ZnGaO(BO3) in Pnma, (001) surface by r2SCAN meta-GGA => surface formation energy 1.01 J/m²